Ni4Al5O in P-4m2, (001) surface | r2SCAN meta-GGA | electron work function: 8.90 eV
La2O7Sn2 pyrochlore | r2SCAN, with faces that a learned potential relaxed and DFT didn't | formation energy of a 5 nm nanoparticle from MLIP-relaxed slabs (no DFT relaxation): -2.651 eV/atom
copper aluminum germanide (Cu2Al2Ge) in P-3m1, (10-10) slab | r2SCAN meta-GGA | surface energy γ: 0.61 J/m^2
copper fluoride (CuF3) in R-3c | r2SCAN meta-GGA | atomic volume: 11.1 Å3/atom
hafnium nitride (Hf3N4) in I-43d | HSE06 hybrid DFT | heat of formation: -1.51 eV/atom
Fe2GeO4 in Fd-3m | r2SCAN+U | r2SCAN+U full-QHA orientation-averaged linear expansion coefficient α_L(300 K): 6.7 ppm/°C | proportion of the positive part of the thermal expansion coefficient α at room temperature cancelled by phonons with Grüneisen parameter γ < 0, from r2SCAN with a Hubbard U correction: 1 %
AsMnO4 in P2_1/c | r2SCAN meta-GGA | ρ_calc: 4.47 g/cm^3 | ΔE vs. competing phases: -3 meV atom⁻¹ | cohesive energy: 4.56 eV/atom
Li-Y-Au compound Li2YAu4 in I4/mmm | r2SCAN meta-GGA | net magnetization: 0.00 Bohr magnetons per atom
manganese tantalum nitride (MnTaN2) in Cmcm, (113) slab | r2SCAN+rVV10 | electron work function: 4.17 eV
O5TeZr in P2_1/c | HSE06 hybrid DFT | theoretical energy gap: 4.23 eV
potassium tantalum telluride (K3TaTe4) in Pnma | r2SCAN+rVV10 | bulk modulus: 16 GPa
potassium gadolinium bromide (K2GdBr5) in Pnma, (110) slab | r2SCAN meta-GGA | surface energy γ: 0.19 J/m^2
C2CuS2Ta3 in R-3m | r2SCAN meta-GGA | ρ_calc: 11.05 g/cm^3 | cohesive energy: 6.82 eV/atom | N(E_F): 0.187 per eV per atom
Pt-Cu compound Pt5Cu in Cmmm | r2SCAN meta-GGA | ρ_calc: 19.55 g/cm^3 | ΔE vs. competing phases: 6 meV atom⁻¹ | cohesive energy: 5.48 eV/atom | N(E_F): 0.89 per eV per atom
cadmium zinc sulfide (Cd4ZnS5) in P3m1 | r2SCAN+rVV10 | bulk modulus: 65 GPa
Sr4Cu2ScInO6Se2 in P21/m | r2SCAN meta-GGA | heat of formation: -2.37 eV/atom
CGe2RhTa3 in Fd-3m | GGA-PBEsol | net magnetization: 0.00 Bohr magnetons per atom
sodium tungsten silicide (Na4W11Si18) in P4/nmm, (001) slab | r2SCAN+rVV10 | surface energy γ: 0.21 J/m^2
LaMgO6TlW in P2_1/m | HSE06 hybrid DFT | theoretical minimum direct energy gap: 3.83 eV | theoretical E_g (with SOC): 3.44 eV | ρ_calc: 8.36 g/cm^3 | ΔE vs. competing phases: 39 meV atom⁻¹
marcasite-type As2Os(101) surface | r2SCAN+rVV10 | electron work function: 5.03 eV
SrGa2Se4 in Fddd | r2SCAN meta-GGA | shear modulus of elasticity: 21 GPa | Young modulus: 54 GPa
strontium zinc hafnium oxide (Sr2ZnHfO5) in Ima2 | r2SCAN meta-GGA | ρ_calc: 6.34 g/cm^3 | ΔE vs. competing phases: 37 meV atom⁻¹ | cohesive energy: 5.87 eV/atom
CdN2Si in Pna2_1 | HSE06 hybrid DFT | theoretical minimum direct energy gap: 3.34 eV
LiAl2SbTe2 in Cmc21 | derived from HSE06, and from the study of doping limits (r2SCAN+rVV10, against HSE06's band edges) | width of the Fermi-level window between the doping limits: 1.39 eV
LiAgCuMg4In2AlS10 in P1 | r2SCAN meta-GGA | ρ_calc: 3.21 g/cm^3 | ΔE vs. competing phases: 31 meV atom⁻¹ | cohesive energy: 3.83 eV/atom
Al2S2Se in Cc | HSE06 hybrid DFT | theoretical energy gap: 3.15 eV
nickel platinum gallium sulfide (Ni7PtGa16S32) in Cm | r2SCAN+rVV10 | heat of formation: -0.72 eV/atom
2H-LiS2Ta | r2SCAN+rVV10 | net magnetization: 0.00 Bohr magnetons per atom
WP in I41md, (110) surface | r2SCAN meta-GGA | surface energy γ: 1.83 J/m^2
AsBO48Si22 in C2 | r2SCAN meta-GGA | net magnetization: 0.00 Bohr magnetons per atom
N2SiZn in Pmc2_1 | HSE06 hybrid DFT | heat of formation: -0.80 eV/atom
potassium palladium telluride (K2PdTe2) in Immm | r2SCAN meta-GGA | r2SCAN-calculated ε_inf: 7.06